First-principles data

β-NaHSO4 by r2SCAN meta-GGA -> elastic tensor component C44 21.1 GPa, elastic tensor component C55 17.2 GPa, elastic tensor component C66 22.4 GPa, elastic tensor component C15 1.6 GPa, elastic tensor component C25 1.4 GPa, elastic tensor component C35 0.5 GPa
Sc4GaAsTe2 (P2/m) by r2SCAN meta-GGA -> elastic tensor component C44 55.9 GPa, elastic tensor component C55 53.2 GPa, elastic tensor component C66 44.0 GPa, elastic tensor component C15 -14.5 GPa, elastic tensor component C25 19.1 GPa, elastic tensor component C35 0.6 GPa
LaRu2P (Cmcm) by r2SCAN meta-GGA -> elastic tensor component C11 207 GPa, elastic tensor component C12 107 GPa, elastic tensor component C13 79.7 GPa, elastic tensor component C22 216 GPa, elastic tensor component C23 136 GPa, elastic tensor component C33 237 GPa
ScAu2Zn2Ga2 (R-3m) by r2SCAN meta-GGA -> elastic tensor component C11 187 GPa, elastic tensor component C12 93.5 GPa, elastic tensor component C13 64.8 GPa, elastic tensor component C33 143 GPa, elastic tensor component C44 16.6 GPa, elastic tensor component C14 -6.3 GPa
V13Ga3 (Amm2) by r2SCAN meta-GGA -> elastic tensor component C44 88.8 GPa, elastic tensor component C55 61.5 GPa, elastic tensor component C66 73.0 GPa
Sc3Bi2Te (C2/m) by r2SCAN+rVV10 -> elastic tensor component C46 18.7 GPa
Sc3TaN4 (Cmmm) by r2SCAN meta-GGA -> elastic tensor component C11 485 GPa, elastic tensor component C12 118 GPa, elastic tensor component C13 140 GPa, elastic tensor component C22 520 GPa, elastic tensor component C23 109 GPa, elastic tensor component C33 490 GPa
C4H4Br2CuN8O6 (P2_1/c) by r2SCAN+rVV10 -> elastic tensor component C11 120 GPa, elastic tensor component C12 46.5 GPa, elastic tensor component C13 15.7 GPa, elastic tensor component C22 46.0 GPa, elastic tensor component C23 14.5 GPa, elastic tensor component C33 31.4 GPa
BaPtIn (C2/m) by r2SCAN meta-GGA -> elastic tensor component C44 18.7 GPa, elastic tensor component C55 14.5 GPa, elastic tensor component C66 30.3 GPa, elastic tensor component C15 6.2 GPa, elastic tensor component C25 8.4 GPa, elastic tensor component C35 -10.7 GPa
C13H14Br2Ti (C2/c) by r2SCAN+rVV10 -> elastic tensor component C11 18.4 GPa, elastic tensor component C12 9.0 GPa, elastic tensor component C13 7.0 GPa, elastic tensor component C22 15.2 GPa, elastic tensor component C23 10.3 GPa, elastic tensor component C33 21.2 GPa
Ca9Mn2N8 (Cm) by r2SCAN meta-GGA -> elastic tensor component C11 107 GPa, elastic tensor component C12 42.9 GPa, elastic tensor component C13 40.7 GPa, elastic tensor component C22 166 GPa, elastic tensor component C23 49.4 GPa, elastic tensor component C33 84.6 GPa
C12H26Br2N2O2 (P-1) by r2SCAN+rVV10 -> elastic tensor component C45 -1.7 GPa, elastic tensor component C46 1.9 GPa, elastic tensor component C56 1.3 GPa
BaBiO3 (C2/m) by r2SCAN meta-GGA -> elastic tensor component C44 54.4 GPa, elastic tensor component C55 38.4 GPa, elastic tensor component C66 36.2 GPa, elastic tensor component C15 9.3 GPa, elastic tensor component C25 5.0 GPa, elastic tensor component C35 2.4 GPa
Mn5Al8 (I-43m) by r2SCAN meta-GGA -> elastic tensor component C11 207 GPa, elastic tensor component C12 53.7 GPa, elastic tensor component C44 68.8 GPa
C13H9ClO2 (P-1) by r2SCAN+rVV10 -> elastic tensor component C24 2.8 GPa, elastic tensor component C25 2.3 GPa, elastic tensor component C26 0.9 GPa, elastic tensor component C34 -0.3 GPa, elastic tensor component C35 -1.7 GPa, elastic tensor component C36 -0.3 GPa
AgCu2CoF8 (P1) by r2SCAN+U+rVV10 -> elastic tensor component C24 15.0 GPa, elastic tensor component C25 4.5 GPa, elastic tensor component C26 -6.8 GPa, elastic tensor component C34 -4.5 GPa, elastic tensor component C35 18.6 GPa, elastic tensor component C36 -8.6 GPa
Ca2IrPtZn (Imm2) by r2SCAN meta-GGA -> elastic tensor component C11 153 GPa, elastic tensor component C12 49.6 GPa, elastic tensor component C13 93.2 GPa, elastic tensor component C22 132 GPa, elastic tensor component C23 49.7 GPa, elastic tensor component C33 179 GPa
K2Pt(CN)4Cl2 (P2_1/c) by r2SCAN meta-GGA -> elastic tensor component C44 6.1 GPa, elastic tensor component C55 10.9 GPa, elastic tensor component C66 8.8 GPa, elastic tensor component C15 -3.0 GPa, elastic tensor component C25 1.8 GPa, elastic tensor component C35 5.0 GPa
CaCu3O4 (Pm-3n) by r2SCAN meta-GGA -> elastic tensor component C11 325 GPa, elastic tensor component C12 89.9 GPa, elastic tensor component C44 49.7 GPa
ErSi2 (Cmcm) by r2SCAN meta-GGA -> elastic tensor component C11 152 GPa, elastic tensor component C12 72.6 GPa, elastic tensor component C13 54.9 GPa, elastic tensor component C22 107 GPa, elastic tensor component C23 57.2 GPa, elastic tensor component C33 207 GPa
YTaRu2 (Fm-3m) by r2SCAN meta-GGA -> elastic tensor component C11 360 GPa, elastic tensor component C12 106 GPa, elastic tensor component C44 54.0 GPa
TiCoAs (Pnma) by r2SCAN meta-GGA -> elastic tensor component C44 100 GPa, elastic tensor component C55 114 GPa, elastic tensor component C66 120 GPa
La4BiPTe2 (P2/m) by r2SCAN+rVV10 -> elastic tensor component C44 51.9 GPa, elastic tensor component C55 49.6 GPa, elastic tensor component C66 36.0 GPa, elastic tensor component C15 -21.2 GPa, elastic tensor component C25 22.0 GPa, elastic tensor component C35 -0.9 GPa
Ba2CuPO (P2_1/m) by r2SCAN meta-GGA -> elastic tensor component C11 72.0 GPa, elastic tensor component C12 31.8 GPa, elastic tensor component C13 37.7 GPa, elastic tensor component C22 132 GPa, elastic tensor component C23 34.8 GPa, elastic tensor component C33 91.2 GPa